Crystal	Space group	Case	Method	Remark	Result	experimental value
orthorhombic KTlAu<sub>2</sub>I<sub>4</sub>	I222, No. 23	(010) plane strained biaxially by -1.2%	PBEsol	doubtful	conduction-band effective mass 0.73 m_0	-
trigonal Ga<sub>8</sub>P<sub>3</sub>Sb<sub>5</sub>	P3m1, No. 156	-	HSE12s	-	calculated electronic band gap 0.00 eV	-
tetragonal Al<sub>2</sub>GeSe	I-42d, No. 122	(001) plane strained biaxially by -2.4%	HSE06	-	average volume per atom 23.1 A^3/atom	-
rocksalt tin(II) sulfide	-	-	PBEsol	-	v<sub>L</sub> (polycrystal) 4.390 km/s; isotropic aggregate V<sub>S</sub> 2.433 km/s; elastic-constant Debye temperature T<sub>D</sub> 280.9 K	SnS (Pnma): longitudinal speed of sound = 3715 m/s (ultrasonic pulse echo), transverse speed of sound = 1701 m/s (ultrasonic pulse echo); SnS (orthorhombic, Pnma): Debye temperature = 270 K (80 K)
L12 TmIn<sub>3</sub>	-	-	r2SCAN	-	magnetic moment per atom 0.36 μB/atom	-
SeOCl2	Pca21	-	revTPSS	doubtful	directional harmonic mean hole mass ⟨1/m<sub>h</sub>*⟩⁻¹ 2.835 m_0	-
tetragonal MoRh	P4/mmm, No. 123	-	OFR2	-	average volume per atom 14.3 A^3/atom	-
cubic TiPt<sub>2</sub>Al	Fm-3m, No. 225	-	RPA@PBEsol	doubtful: it includes the strain energy of another functional's geometry	formation energy per atom -0.94 eV/atom	-